Simulation summary

Crystal & System & Functional & Remark & Valence-band-edge spin splitting ΔEv (minority − majority) [eV] & Minority-minus-majority spin splitting of the conduction band minimum (CBM) [eV] \\
\hline
heavily cerium-doped ZnO (P63mc, 2.78% of the zinc replaced, 1.2×10²¹ dopant atoms/cm³) & periodic array of neutral dopants, undoped r2SCAN lattice, site symmetry m, no SOC & HSE06 on r2SCAN geometries & not checked against measurements; another form is close in energy, and other methods may prefer it; unreliable, as the coarse k-mesh may polarize the carriers falsely & -0.011 & -0.199 \\